DFT results

Within r2SCAN+rVV10+SOC, Br(S) (next to 1 Cd and 3 Hg) in MgCdHg₆S₈ (P4̄2m, #111) (1 in 16) (remark: doubtful: it includes the strain energy of another functional's geometry) is found to have an energy of substitution of 0.1 eV.

Within PBEsol, a (010) slab of LaCo₂Zn₅ (about 7 Å thick (on the ordered crystal's own axes), with Ag for the outermost Zn) is found to have a mean nearest-neighbour (NN) spacing of 2.499 Å, a thickness d from the bottommost to the topmost atom of 6.442 Å and a nearest-neighbor distance between a substituted site and the rest of the film of 2.626 Å.

Within DD-r2SCANH, Cs₂HfBrI₅ (I4mm, #107) is found to have a computed largest energy gap near the Fermi level of 4.007 eV and a computed occupied-unoccupied gap of 4.007 eV.

SiO₂ (P6₂22, #180) was studied in MACE-MPA-0 (machine-learned potential), where its formation energy from the elements equals -3.0 eV per atom. Measurements on SiO2 (crII) find a formation enthalpy of -910.7 kJ/mol, or -3.1463 eV/atom (298.15 K).

The (110) surface plane of InGaNAs (Pmc2₁, #26) (6.6 Å film) was studied in LDA, where its ionization potential equals 5.4 eV.

A neutral Se vacancy (next to 1 In and 2 Sb) in a sheet of InSbSe3 (20-atom cell) was studied in PBEsol, where its thickness d from the bottommost to the topmost atom equals 6.893 Å, its average nearest-neighbor outward relaxation at the defect site equals 0.013 Å and its largest host-atom relaxation distance equals 0.455 Å.

Within HSE06, Ge(Sb) (next to 3 Ga and 1 In) in InGa₇P₆Sb₂ (Pm, #6) (1 in 4) (remark: doubtful: it includes the strain energy of another functional's geometry) is found to have an energy of substitution of 0.7 eV.

Neutral Se(Sn) in a sheet of Pd₅SnSe₂ (32-atom cell) was studied in r2SCAN, where its workfunction equals 5.0 eV.

Within LDA, the (001) surface plane of ScAgTe₂ (P4̄2₁m, #113) (9.1 Å film) (remark: doubtful: it includes the strain energy of another functional's geometry) is found to have a γ_surf of 0.4 J m-2.

Ni(Cd) in chalcopyrite CdSiAs₂ (I4̄2d, #122) (1 in 8) was studied in PBEsol (remark: doubtful: the moment doesn't fit the electron count, so bands are partly filled on this k-mesh), where its total spin moment per cell equals 1.188 μ_B and its highest spin magnetic moment among all atomic sites equals 0.541 μ_B.

Within HSE06, Hf(Y) in Sr₂YSbO₆ (R3̄, #148) (14.3% Hf) is found to have a computed largest energy gap near the Fermi level of 5.455 eV and a computed occupied-unoccupied gap of 0.000 eV.

PtTa₂S₄Se₂ (C2/m, #12) was studied in r2SCAN+SOC, where its computed bandgap equals 0.0 eV.

Within PBEsol, Co substituting for Fe (next to 3 Fe and 5 Si) in Fe11Si5 (Pm-3m) (1 in 22) is found to have a lattice parameter a of 5.504 Å, an average bond length at the dopant site (8 nearest neighbors) of 2.390 Å and a per-atom volume change ΔV/V_0 of 0.123 %.

Mg₂Si (P6̄2m, #189) was studied in r2SCAN, where its lattice parameter a equals 7.024 Å and its c-axis lattice parameter equals 4.098 Å.

Neutral V(Os) in ScOsGe (P6̄2m, #189) (27-atom cell, from the pure elements) was studied in HSE06 (remark: doubtful: it includes the strain energy of another functional's geometry), where its E_f equals 1.5 eV.

Within HSE06, the (110) surface of ScPd2Pb (Fm-3m) (4.7 Å film) is found to have a workfunction of 3.8 eV.